N diffusion along the coincidence interface of Cu(111) with bcc Ta(110), matched at 14:10 surface cells, rotated by 10.2°, Ta strained by 3.1% and -2.7% / RPBE (remark: the same calculation in r2SCAN missed its lab check; an idealized interface; the defect probably lies lower away from the interface) / E_a along [1̄01], with any defect formation energy included 1.37 eV / E_a along [12̄1], with any defect formation energy included 1.37 eV / minimum activation energy over directions, referenced to bulk diffusion 0.51 eV / activation energy of the triple product sδD_gb minus that of bulk diffusion (easiest direction) -3.82 eV
interstitial O near the interface of SiO2 on the polar faces of GaN, 0.8 Å into the amorphous SiO2 from interface 1, the Ga face, (0001), of GaN against SiO2, bonded to 2 Ga + 1 Si at charge +1, bonded to 1 Ga + 1 Si at charge -2 / HSE06 hybrid DFT (remark: one site in one model; a metastable level; the defect moves or rebonds away from this site; this method missed its lab check) / E(-1/-2) − E_V, with E_V of amorphous SiO₂ 2.96 eV / (-1/-2) charge transition level below the CBM of amorphous SiO₂ 4.51 eV
alpha-molybdenum ditelluride, Ge dopant on a Mo site / HSE06 hybrid DFT (remark: a charge may not be stable) / lowest stable charge state q -2 e
BN (F-43m), C on B's site next to Mg on B's site, charge -1, spin 1/2, about C1 symmetry, nucleus: N with 1 C at 1.40 Å, 2 B at 1.50 to 1.54 Å and 1 Mg at 1.84 Å, 1.4 Å from the atom with the most spin / HSE06 hybrid DFT (remark: this charge is never the stable one) / net p-electron spin within the atom's projector augmented-wave sphere -0.006 electrons
Mg3CdTe4 (P-43m), C on Mg's site, an ordered alloy / DD-RSH-CAM (remark: spin-orbit coupling matters here, and is left out) / (+2/+1) thermodynamic transition level above the valence band edge 0.95 eV / (+2/+1) thermodynamic transition level below the conduction band edge 2.41 eV / (+1/0) thermodynamic transition level above the valence band edge 1.35 eV / (+1/0) thermodynamic transition level below the conduction band edge 2.01 eV / (0/-1) thermodynamic transition level above the valence band edge 2.39 eV / (0/-1) thermodynamic transition level below the conduction band edge 0.97 eV
GaAl3P4 (P-43m), Ca on Ga's site, an ordered alloy / HSE06 hybrid DFT / nearest-neighbour Ca–P distance, charge state 0 2.68 Å / Δr(Ca) from the lattice site, q = 0 0.26 Å / nearest-neighbour Ca–P distance, charge state -1 2.66 Å / Δr(Ca) from the lattice site, q = -1 0.03 Å
the reaction Si2H6* → SiH3SiH2* + H* on Si-terminated MnP-type RhSi(011) (axes b < a < c) precovered with 4.4 CH2CHCH2 per nm², 1.58 nm² cell / rev-vdW-DF2 (remark: this method missed its lab check on clean surfaces' barriers; an adsorbed state may be short-lived; the barrier may be too high, as the path starts above the reactants' lowest state; the layer rearranges into a higher form than its reference, and a lower one may exist; the saddle is mainly another motion than the bond's breaking) / forward activation barrier from the adsorbed reactant 1.11 eV
amorphous 5:1:6 indium-gallium-zinc oxide, O atom (bonded to 2 In and 2 Zn; 3.18 Å from the defect) at an O vacancy holding two H (charge +2; as one H on metal and a hydroxyl; the missing O was bonded to 1 In and 2 Zn; nearest metals Zn at 1.9 Å, Zn at 2.0 Å, In at 2.2 Å, Zn at 2.7 Å and Zn at 3.1 Å) / HSE06 on r2SCAN geometries (remark: such values missed their lab check; a learned potential made the glass) / C_Q (e²qQ/h) of ¹⁷O 1.96 MHz
In-P bond oxidation in an aqueous medium with Br₂ as the oxidizing agent (InP represented by an InCl₂(H₂O)-PH₂ cluster), 3 more waters included explicitly, 1 mol dm⁻³ etchant, oxidation proceeds stepwise / LC-ωPBE-D3(BJ)/SMD//B3LYP-D4 (remark: this method missed its lab check; includes the metal's uptake of water; the metal may hold too few waters) / Gibbs free energy of the reactant complex relative to the separated reactants at 25 °C 10.0 kJ/mol
monoclinic zirconia (P2₁/c, No. 14), Mn dopant on a Zr site, charge +1, spin 2, about C1 symmetry, nucleus: Zr with 7 O at 2.04 to 2.28 Å, 3.14 Å from the atom with the most spin / r2SCAN on HSE06 geometries (remark: hardly checked against measurements for such a metal; the isotropic part is numerically unsure by about 3 MHz; the isotropic part lacks core polarization; in a test radical the isotropic part was over 25% off the all-electron value) / ⁹¹Zr isotropic hyperfine coupling constant -3.17 MHz
bixbyite In2O3 (Ia-3), Zn on In's site next to Zn on In's site, charge -1, spin 1/2, on the In site with 6 O at a mean 2.18 Å and the In site with 6 O at a mean 2.19 Å, about C1 symmetry, nucleus: Zn with 6 O at 2.07 to 2.25 Å, part of the defect, 2.07 Å from the atom with the most spin / PBEsol on HSE06 geometries (remark: this charge is never the stable one; the isotropic part lacks core polarization) / ⁶⁷Zn isotropic hyperfine interaction A_iso -25.5 MHz / ⁶⁷Zn dipolar hyperfine coupling T (A∥ = a_iso + 2T) 4.78 MHz
wurtzite GaN (P63mc), Hg on Ga's site, charge 0, spin 1/2, about Cs symmetry, nucleus: Ga with 4 N at 1.92 to 1.96 Å, 5.18 Å from the atom with the most spin, mean of 2 alike / HSE06 hybrid DFT (remark: the isotropic part lacks core polarization) / ⁶⁹Ga isotropic hyperfine coupling -10.4 MHz / anisotropic part (A∥ − a_iso)/2 of the ⁶⁹Ga hyperfine interaction 1.83 MHz